DFT results

Formula & Symmetry & System & Method & Remark & Result & experiment \\
\hline
SrMg2H6 & P4/mmm & at 12 GPa & DD-r2SCANH & - & calculated direct band gap 4.876 eV & - \\
MgLaZn2Cd & I-4m2 & - & TM & - & calculated band gap 0.00 eV & - \\
Sn2TiSe4Te2 & #12 & - & HSE06+D3(BJ) & - & V/N 24.9 A^3/atom & - \\
Cd2Sn2S3Se & #8 & - & PBEsol & without LO-TO splitting & highest optical phonon frequency at Γ 226 cm⁻¹ & - \\
MnAu2 & #139 & - & HSE06 & - & net magnetic moment μ 1.46 μ_B/atom & saturation moment per atom 1.16 μB (tetragonal, in a saturating field, field-induced ferromagnetic state, extrapolated to infinite field and 0 K, magnetization) \\
TaAl2 & #65 & - & optB86b-vdW & - & electronic density of states near the Fermi level (within about 0.2 eV) 0.447 states/eV per atom & - \\
CdSbAs & #156 & - & PET-OMAD-S (machine-learned potential) & - & ΔHf 0.05 eV per atom & - \\
AgRb2VO4 & #121 & at a pressure of 2.5 GPa & PBEsol & without LO-TO splitting & highest optical phonon frequency at Γ 805 cm⁻¹ & - \\
PbSc2RuO6 & #146 & - & SevenNet-l3i5 (machine-learned potential) & - & V/N 13.0 A^3/atom & - \\
Ba2Pd3 & #71 & - & PBEsol & - & ΔHf -0.54 eV per atom & - \\
Ga2AlN2As & #156 & - & RPA@r2SCAN & - & ΔHf -0.43 eV per atom & - \\
CrLi8 & #139 & at the lattice parameters of CrAu8 & HSEsol & - & calculated band gap 0.00 eV & - \\
Sr3Ti2ZrO9 & #164 & - & r2SCAN+D3(BJ)-ATM & - & ⟨ε∞⟩ 5.059; static refractive index n(0) averaged over directions 2.249; optical birefringence (extraordinary minus ordinary) -0.003 & - \\
Pb4SSe2Te & #160 & at a pressure of 2 GPa & PBEsol & - & calculated band gap 0.18 eV & - \\
AuAlS2 & #140 & at the lattice parameters of InAlS2 & AM05 & without LO-TO splitting & highest optical phonon frequency at Γ 476 cm⁻¹ & - \\
NaLiGeF6 & P312 & - & r2SCAN & - & calculated density 3.380 g/cm3; average nearest-neighbor distance ⟨dNN⟩ 1.883 angstrom; unit-cell parameter a 5.032 angstrom; lattice parameter c 4.851 angstrom; average distance from the Na site to its 6 nearest neighbors 2.311 angstrom & - \\
LiAgZnSiSe4 & #82 & - & optB88-vdW & - & effective mass of electrons 0.18 m_0 & - \\
Re3Al2Si4 & #5 & - & revTPSS & - & electronic density of states near the Fermi level (within about 0.2 eV) 0.289 states/eV per atom & - \\
layered hexagonal MgMoN2 & - & [0001], [11-20] shear strain component = +6.75% & PBE0-1/3 & - & calculated band gap 2.29 eV & - \\
In3Al3P5Sb & #8 & - & PBEsol & - & frequency of the lowest Γ-point optical mode (negative values denote imaginary frequencies) 46.44 cm⁻¹ & - \\
BaSrAg2S2Se & #8 & at a pressure of 3 GPa & r2SCAN & - & V/N 25.5 A^3/atom & - \\
YScB4 & #47 & superlattice, 1/1 stacking & PBEsol & - & K0 184 GPa & - \\
ZnMnO3 & #148 & - & r2SCAN & - & V/N 9.7 A^3/atom & - \\
ordered Sn0.5Ge0.5S2 & #65 & - & PBEsol & - & frequency of the lowest Γ-point optical mode (negative values denote imaginary frequencies) -90.39 cm⁻¹ & - \\
K5H4I & #71 & - & r2SCANh & - & calculated direct band gap 4.505 eV & - \\
Sc3S4 & #12 & - & HSE06 & - & ΔHf -2.17 eV per atom & - \\
Y2Si2Se7 & C2/m & - & r2SCAN & - & ΔHf -1.08 eV per atom & - \\
PtPdTe4 & #164 & - & PBEsol & - & ΔHf -0.39 eV per atom & - \\
A-type Y2O3 & #164 & at a pressure of 8 GPa & r2SCAN & - & frequency of the lowest Γ-point optical mode (negative values denote imaginary frequencies) 151.8 cm⁻¹; ⟨ε∞⟩ 4.149; static refractive index n(0) averaged over directions 2.037; optical birefringence (extraordinary minus ordinary) -0.044 & Y2O3 (Ia-3) at ambient pressure: electronic permittivity 3.7 (from n squared), refractive index 1.87 (at 5000 nm) \\
RbScZnCl6 & #149 & - & r2SCAN & - & V/N 29.4 A^3/atom & - \\
zinc-blende CdS & - & (110) biaxial strain, ε = +1% & r2SCAN & doubtful: two programs disagree under PBEsol & average lattice thermal conductivity at 300 K 16.28 W/(m·K); Tr(κL)/3 at 300 K with zero isotopic mass variance 17.18 W/(m·K) & unstrained CdS (P63mc): thermal conductivity 20 W/(m K) (300 K, approximate) \\
Rb2NaInCl6 & #225 & - & r2SCAN & - & median optical excitation energy 10.19 eV & - \\